Calculated properties

m-HfO2 (-111) slab in vacuum (P21/c, 3 cation layers), pristine surfaces, 2D lattice optimized, areas of the initial as-cut cell by r²SCAN+rVV10 (remark: not checked against measurements; the k-mesh can miss a band edge) => ionisation potential averaged over the two faces 6.91 eV, electron affinity averaged over both surfaces 2.53 eV, computed Eg (counting any surface states) 4.37 eV
a free-standing (100) film of 6 cation layers cut from monoclinic (P21/c) ZrO2, with 2 NH3 taken up on each face per 28 Å² cell by one-shot HSE06 on r²SCAN+rVV10 orbitals and geometries (remark: not checked against measurements; sensitive to the arrangement of H; the k-mesh can miss a band edge) => ionisation potential averaged over the two faces 5.28 eV
isolated slab with 4 metal-atom layers built from bulk non-polar Pbcn Hf0.5Zr0.5O2 in the (110) orientation, bare slab with cations ordered in alternating Hf and Zr planes, Miller indices for a 5.0 × 5.7 × 5.2 Å cell by r²SCAN+rVV10 (remark: not checked against measurements; the k-mesh can miss a band edge) => ionisation potential averaged over the two faces 6.65 eV, electron affinity averaged over both surfaces 2.10 eV, computed Eg (counting any surface states) 4.55 eV